DFT results

Within LDA, L10 VIr (No. 123) is found to have an energy of formation of -0.5 eV/atom.
Within LAK, Sc4InC2S (No. 187) is found to have an energy of formation of -1.1 eV/atom.
Within SevenNet-0 (machine-learned potential), Au3GeBi2 (No. 139) (remark: doubtful: it relaxed to a cell whose proportions differ from the given one's by over 8%) is found to have an energy of formation of 0.1 eV/atom.
PtO (No. 131) was studied in RPA@r2SCAN, where its energy of formation equals -0.3 eV/atom. Measurements on it find a formation enthalpy of -71.2 kJ/mol, or -0.369 eV/atom (298 K).